First-principles data

At the r²SCAN level, an O atom (bonded to 1 In, 1 Ga and 2 Zn; to 2 Ga and 2 Zn without the defect; 3.01 Å from the defect) at interstitial H (charge -1; as a hydroxyl; nearest metals Ga at 2.3 Å, Zn at 2.5 Å, Zn at 2.6 Å, In at 3.0 Å and Zn at 3.1 Å) in amorphous InGaZnO4 cooled from the melt at 3 K/ps (remark: not checked against measurements; a learned potential made the glass; it may ionize in a larger cell; metals trap two of the electrons, and in HSE06 such forms are almost never as stable as charge +1; without the cell's charged background, about 0.2 eV higher per unit of positive charge; with the core hole its sign may differ) shows an initial-state oxygen 1s core-electron binding energy minus its mean value in the film without defects of 0.24 eV and an initial-state O 1s core-level shift (CLS) from the same atom's binding energy in the pristine structure of 0.99 eV. At the r²SCAN level, an O atom (bonded to 3 Ga; 2.89 Å from the defect) at an O vacancy (charge 0; the missing O was bonded to 1 In, 1 Ga and 2 Zn; nearest metals Ga at 1.5 Å, Zn at 1.5 Å, Zn at 2.3 Å, In at 2.7 Å and Ga at 3.4 Å) in amorphous In-Ga-Zn oxide (In:Ga:Zn = 1:3:2) (remark: not checked against measurements; a learned potential made the glass; with the core hole its sign may differ) shows an initial-state oxygen 1s core-electron binding energy minus its mean value in the film without defects of 0.68 eV and an initial-state O 1s core-level shift (CLS) from the same atom's binding energy in the pristine structure of -0.35 eV. At the r²SCAN level, an O atom (bonded to 1 In, 2 Ga and 1 Zn; 3.46 Å from the defect) at interstitial H (charge -1; as a hydroxyl; nearest metals Zn at 2.5 Å, In at 2.7 Å, In at 2.7 Å, In at 2.9 Å and Ga at 3.1 Å) in a-InGaZnO (In:Ga:Zn = 4:2:3) (remark: not checked against measurements; a learned potential made the glass; it may ionize in a larger cell; metals trap two of the electrons, and in HSE06 such forms are almost never as stable as charge +1; without the cell's charged background, about 0.2 eV higher per unit of positive charge; with the core hole its sign may differ) shows an initial-state oxygen 1s core-electron binding energy minus its mean value in the film without defects of 0.66 eV and an initial-state O 1s core-level shift (CLS) from the same atom's binding energy in the pristine structure of -0.04 eV. According to r²SCAN, an O atom (bonded to 3 In and 1 Zn; 3.36 Å from the defect) at an O vacancy holding one H (charge +1; as H on metal; the missing O was bonded to 1 In and 3 Zn; nearest metals Zn at 1.8 Å, In at 2.1 Å, Zn at 2.4 Å, Zn at 2.4 Å and In at 3.6 Å) in a-InGaZnO (In:Ga:Zn = 5:1:6) (remark: not checked against measurements; a learned potential made the glass; without the cell's charged background, about 0.2 eV higher per unit of positive charge; with the core hole its sign may differ) has an initial-state oxygen 1s core-electron binding energy minus its mean value in the film without defects of 0.31 eV and an initial-state O 1s core-level shift (CLS) from the same atom's binding energy in the pristine structure of 0.16 eV. At the r²SCAN level, an O atom (bonded to 4 In; 3.89 Å from the defect) at interstitial H (charge -1; as H on metal; nearest metals Ga at 1.6 Å, In at 1.8 Å, Ga at 3.3 Å, In at 3.3 Å and In at 3.5 Å) in amorphous indium gallium oxide with an atomic In:Ga ratio of 1:1 (remark: not checked against measurements; a learned potential made the glass; usually not the lowest form at this charge; includes a lasting rearrangement of the glass; without the cell's charged background, about 0.2 eV higher per unit of positive charge; with the core hole its sign may differ) shows an initial-state oxygen 1s core-electron binding energy minus its mean value in the film without defects of 0.00 eV and an initial-state O 1s core-level shift (CLS) from the same atom's binding energy in the pristine structure of -0.03 eV. At the r²SCAN level, an O atom (bonded to 1 In, 1 Ga and 2 Zn; 3.26 Å from the defect) at interstitial H (charge -1; as H on metal; nearest metals Zn at 1.5 Å, In at 2.0 Å, In at 3.3 Å, Zn at 3.6 Å and In at 3.7 Å) in a-InGaZnO (In:Ga:Zn = 1:1:2) (remark: not checked against measurements; a learned potential made the glass; usually not the lowest form at this charge; includes a lasting rearrangement of the glass; without the cell's charged background, about 0.2 eV higher per unit of positive charge; with the core hole its sign may differ) shows an initial-state oxygen 1s core-electron binding energy minus its mean value in the film without defects of -0.40 eV and an initial-state O 1s core-level shift (CLS) from the same atom's binding energy in the pristine structure of -0.01 eV. At the r²SCAN level, an O atom (bonded to 1 In, 1 Ga and 1 Zn; 3.27 Å from the defect) at interstitial H (charge +1; as a hydroxyl; nearest metals In at 2.6 Å, In at 2.7 Å, In at 2.7 Å, Zn at 2.8 Å and Ga at 3.2 Å) in amorphous In-Ga-Zn oxide (In:Ga:Zn = 2:1:1) (remark: not checked against measurements; a learned potential made the glass; without the cell's charged background, about 0.2 eV higher per unit of positive charge; with the core hole its sign may differ) shows an initial-state oxygen 1s core-electron binding energy minus its mean value in the film without defects of 0.15 eV and an initial-state O 1s core-level shift (CLS) from the same atom's binding energy in the pristine structure of 0.09 eV. According to r²SCAN, an O atom (bonded to 1 In, 2 Ga and 1 Zn; 2.98 Å from the defect) at an O vacancy (charge +2; the missing O was bonded to 1 In, 1 Ga and 1 Zn; nearest metals Zn at 2.3 Å, Ga at 2.7 Å, In at 3.0 Å, In at 3.1 Å and Ga at 3.4 Å) in a-InGaZnO (In:Ga:Zn = 2:1:2) (remark: not checked against measurements; a learned potential made the glass; without the cell's charged background, about 0.2 eV higher per unit of positive charge; with the core hole its sign may differ) has an initial-state oxygen 1s core-electron binding energy minus its mean value in the film without defects of 0.93 eV and an initial-state O 1s core-level shift (CLS) from the same atom's binding energy in the pristine structure of 0.22 eV. According to r²SCAN, an O atom (bonded to 3 Ga; 2.58 Å from the defect) at an O vacancy holding two H (charge 0; as two H on metals; the missing O was bonded to 3 Ga; nearest metals Ga at 1.6 Å, Ga at 1.8 Å, Ga at 2.7 Å, Ga at 2.8 Å and Ga at 3.4 Å) in glassy Ga2O3 (remark: not checked against measurements; a learned potential made the glass; with the core hole its sign may differ) has an initial-state oxygen 1s core-electron binding energy minus its mean value in the film without defects of 0.09 eV and an initial-state O 1s core-level shift (CLS) from the same atom's binding energy in the pristine structure of 0.38 eV. According to r²SCAN, an O atom (bonded to 4 Zn; 2.94 Å from the defect) at an O vacancy (charge +2; the missing O was bonded to 1 In and 3 Zn; nearest metals Zn at 1.9 Å, In at 2.6 Å, Zn at 2.7 Å, Zn at 2.7 Å and Zn at 3.1 Å) in amorphous indium zinc oxide with an atomic In:Zn ratio of 1:3 (remark: not checked against measurements; a learned potential made the glass; without the cell's charged background, about 0.2 eV higher per unit of positive charge; with the core hole its sign may differ) has an initial-state oxygen 1s core-electron binding energy minus its mean value in the film without defects of -0.45 eV and an initial-state O 1s core-level shift (CLS) from the same atom's binding energy in the pristine structure of 0.24 eV. At the r²SCAN level, an O atom (bonded to 4 Zn; 3.01 Å from the defect) at an O vacancy holding two H (charge +2; as one H on metal and a hydroxyl; the missing O was bonded to 4 Zn; nearest metals Zn at 2.1 Å, Zn at 2.2 Å, Zn at 2.3 Å, Zn at 2.8 Å and Zn at 3.7 Å) in amorphous Ga-Zn oxide (Ga:Zn = 1:5) (remark: not checked against measurements; a learned potential made the glass; without the cell's charged background, about 0.2 eV higher per unit of positive charge; with the core hole its sign may differ) shows an initial-state oxygen 1s core-electron binding energy minus its mean value in the film without defects of 0.20 eV and an initial-state O 1s core-level shift (CLS) from the same atom's binding energy in the pristine structure of -0.14 eV. At the r²SCAN level, an O atom (neighbours In at 2.15 Å (which has 5 O), In at 2.15 Å (5 O), In at 2.18 Å (5 O), In at 2.41 Å (5 O)) in glassy In2O3 (quenched, defect-free, sample ID 2) (remark: not checked against measurements; a learned potential made the glass) shows an initial-state oxygen 1s core-electron binding energy minus its mean value in the film without defects of 0.21 eV.